First-principles data

crystal	system	theory	remark	shortest bond from adsorbate Mo to surface Mo [Å]	shortest bond from adsorbate C to surface Mo [Å]	shortest bond from adsorbate O to surface Mo [Å]	longest Mo-C bond length within the adsorbate [Å]	Mo-O bond length within the adsorbate [Å]	longest C-O bond length within the adsorbate [Å]
Mo(CO)2 adsorbed on the Mo(110) surface precovered with 11.6 × 10^14 C atoms/cm²	in-plane cell area 1.12 nm²	rev-vdW-DF2	the surface itself rearranges; the layer rearranges into a lower form than its reference; the layer has a lower arrangement that the search missed; the search may have missed a lower arrangement of the layer; may include a further rebuilding of the surface	2.63	1.94	2.04	2.22	2.22	1.33